| crystal | space group | system | method | remark | result |
|---|---|---|---|---|---|
| (010) In₅Al surface | Cmmm | 13.2 Å film | HSE06 | doubtful: it includes the strain energy of another functional's geometry | surface energy σ 0.42 J/m^2 |
| Nb2WMoSe8 | P3m1 | neutral Se vacancy (site 4 of 8), 36-atom cell, from the pure elements | r²SCAN | doubtful: it includes the strain energy of another functional's geometry | formation energy E_f 3.52 eV |
| Ca2Ir4NiP3 | P-4m2 | Cu substituting for Ir (site 3 of 3), 1 in 12 | HISS | - | DOS within ~0.4 eV of E_F 0.321 states/eV per atom |
| MnS5F | P1 | - | rVV10 | without LO-TO splitting | highest phonon wavenumber at q = 0 (without LO–TO splitting) 545 cm-1 |
| (010) Y₂ScAlO₆ surface | P2₁/c | 8.3 Å film | WC | doubtful: it includes the strain energy of another functional's geometry | surface energy σ 1.53 J/m^2 |
| In₄Ga₃Sb₇ | I4̄m2 | Al dopant on a Ga site (site 2 of 2), 1 in 6 | PET-MAD-S 1.6 (machine-learned potential) | - | energy of substitution -0.04 eV |
| (110) RhCu₈ surface | I4/mmm | 21.5 Å film | vdW-DF2 | - | workfunction 4.94 eV |
| (110) Ag₂GeS₂Se surface | Cmc2₁ | 18.0 Å film | HSE06 | - | surface energy σ 0.24 J/m^2 |
| (100) CsRbSb₂S₄ surface | C2 | 19.7 Å film | HSE06 | - | surface energy σ 0.18 J/m^2 |
| Pt2NiCuAl6 | P3m1 | Zn substituting for Al (next to 3 Cu and 3 Pt), 1 in 24 | PBEsol | - | energy of substitution 0.45 eV |
| Ti₄InSiC₂ | P6̄m2 | - | PBEsol | - | average volume per atom 13.6 Å3/atom |
| (110) FePd₂Au surface | P4/mmm | 7.8 Å film | PBEsol | - | mean distance to the closest neighbouring atom 2.595 Å; separation of the film's two opposite outermost atomic planes 6.086 Å; minimum interatomic distance 2.480 Å |